DFT results

compound & symmetry & system & method & volume [Å³/atom] \\
\hline
Zn$_{2}$SeTe & P3m1, no. 156 & under an applied pressure of 8 GPa & DFT-PBEsol & 23 \\
Nb$_{3}$VO$_{8}$ & Cmmm, no. 65 & uniaxially strained by +1.2% along [001] & PET-OMat-S (machine-learned potential) & 12 \\